DFT results

According to r²SCAN on r²SCAN+rVV10 geometries, an unsupported 3-cation-layer HfO2 (111) slab cleaved from the monoclinic P21/c phase (with 4 adsorbed H2O per face in a 49 Å² surface unit cell) (remark: the same calculation in r2SCAN+rVV10 missed its lab check) has a surface formation energy (mean of both faces, relative to the crystal and free H2O at 0 K) of -0.20 J m⁻² and an E_ads per H2O on the clean slab (negative if exothermic) of -1.262 eV.

At the LDA on r²SCAN+rVV10 geometries level, a freestanding ZrO2 membrane with (100) faces and 6 cation layers, derived from the antipolar orthorhombic Pbca polymorph (orientation given for a 10.1 × 5.3 × 5.1 Å bulk cell, top and bottom each with 1 × (O exchanged for 2 F) per 27 Å²) (remark: not checked against measurements) shows a surface formation energy (mean of both faces, relative to the crystal and free HF and H2O at 0 K) of 0.42 J m⁻², a total energy referenced to the monoclinic (P21/c) bulk crystal and isolated HF and H2O at T = 0 K of 143.8 meV per cation, an E(parent bulk) − E(monoclinic P21/c bulk) of 26.4 meV per cation, an oxygen-to-fluorine substitution energy of the bare film per O replaced by 2 F (reactant HF, byproduct H2O, negative if favorable) of -2.552 eV and an absolute electrostatic potential energy difference between the vacuum regions on either side of the slab of 0.00 eV.

According to HSE06 on r²SCAN+rVV10 geometries, an unsupported 6-cation-layer Hf0.5Zr0.5O2 (100) slab cleaved from the monoclinic P21/c phase (interleaved Hf and Zr planes, each face modified by 1 replacement(s) of one O with 2 F per 27 Å² cell) (remark: not checked against measurements) has a surface formation energy (mean of both faces, relative to the crystal and free HF and H2O at 0 K) of 0.35 J m⁻², a total energy referenced to the monoclinic (P21/c) bulk crystal and isolated HF and H2O at T = 0 K of 100.5 meV per cation, an oxygen-to-fluorine substitution energy of the bare film per O replaced by 2 F (reactant HF, byproduct H2O, negative if favorable) of -2.334 eV, an absolute electrostatic potential energy difference between the vacuum regions on either side of the slab of 0.13 eV and a Δ(E_vac − E_VBM) relative to the bare film (bulk VBM, mean of the two faces) of 1.29 eV.

At the r²SCAN on r²SCAN+rVV10 geometries level, an unsupported (001) thin film of brookite-phase TiO2 with 4 cation layers (Miller indices referred to a 9.2 × 5.4 × 5.1 Å cell, clean surface) (remark: not checked against measurements) shows a surface formation energy (mean of both faces) of 1.18 J m⁻² and an absolute electrostatic potential energy difference between the vacuum regions on either side of the slab of 0.00 eV.